Calculated properties

r²SCAN run on La2Ir4AsP3 (space group P-4m2), neutral Ir interstitial, 30-atom cell finished: largest shift of a host atom = 1.209 Å
PBEsol+DMFT run on RbMgCrF6 (space group P312, No. 149) finished: largest lasting moment of a d shell in the paramagnet = 2.931 μB, largest instantaneous moment of a d shell = 3.013 μB
SOGGA run on Ir6Cu6Al11Ga (space group P1), close pair (remark: doubtful: it includes the strain energy of another functional's geometry) finished: interaction energy of the pair (negative for attraction) = -0.180 eV
GGA-PBEsol run on AcTlI, neutral Tl antisite on the I site (Tl_I) in a sheet, 24-atom supercell, referenced to the pure elements finished: defect formation energy = 4.0 eV